Computed values

crystal  symmetry  system  method  remark  defect formation enthalpy ΔHf [eV]
Ni6AuCu2Sn3  I4/mmm  neutral H interstitial, 24-atom cell, from the pure elements  r²SCAN-L  doubtful: it includes the strain energy of another functional's geometry  0.54
Ga6PSb5  Pm, #6  V(Sb)[0] defect (site 1 of 5), 24-atom supercell, elemental reference states  DFT-HSE06  doubtful: it includes the strain energy of another functional's geometry  3.37
famatinite-type Ga3InP4  -  V(In)[0] defect, 32-atom supercell, elemental reference states  DFT-PBEsol  doubtful  3.96
Ge3Si  R-3, #148  V(Ge)[0] defect, Si-rich limit, 64-atom supercell  DFT-HSE06  doubtful: it includes the strain energy of another functional's geometry  1.84
Cu4GeP3Sr2  P-4m2, #115  V(P)[0] defect (5-fold site), 40-atom supercell, elemental reference states  DFT-HSE06  doubtful: it includes the strain energy of another functional's geometry  2.28
AuNi2Sc  P4/mmm, #123  V(Au)[0] defect, 32-atom supercell, elemental reference states  PET-OMat-S (machine-learned potential)  -  2.34
MgZn6S7  R3m  neutral Zn vacancy (site 4 of 6), 42-atom cell, from the pure elements  DFT (LDA)  doubtful: it includes the strain energy of another functional's geometry  4.36
AuNiPt4  P4/mmm, #123  V(Pt)[0] defect (next to 4 Au and 8 Pt), 24-atom supercell, elemental reference states  DFT-PBEsol  -  0.86